First-principles data

Compound	Space group	System	Functional	Result
Ru₃Zr₂Hf	P4/mmm	W_Hf, substituted fraction x = 1/4	r²SCAN	a 3.234 angstrom; c-axis length 9.717 angstrom; average bond length at the dopant site (8 nearest neighbors) 2.752 angstrom; relative change in mean atomic volume -1.165 %
(10-10) Al₂AgAu₂Mg surface	P-3m1	film 7.8 angstroms in thickness	BLYP	electron work function 3.98 eV